When a bilayer of α-In2Se3-type Ga2Te3 (fourfold side down) sliding from AbBcA BcCaB to AbBcA CaAbC stacking (stacking notation starts at the bottom, capitals mark anions) is calculated with rev-vdW-DF2 (remark: not checked against measurements; rough, as the gap is nearly or fully closed; a layer's own planes slip at some shifts, so it may keep its form only by symmetry), the change in the electrostatic potential jump, upper minus lower vacuum is 51.3 mV and the switchable 2D polarisation (half the magnitude of the change in vertical dipole per unit area) is 0.227 pC/m.
We ran HSE on Zr adatom on free-standing monolayer 2H-MoSe2 (remark: the same atoms are lower as another defect; not checked against measurements) and found that its q = 0 formation energy w.r.t. hcp Zr is 3.69 eV.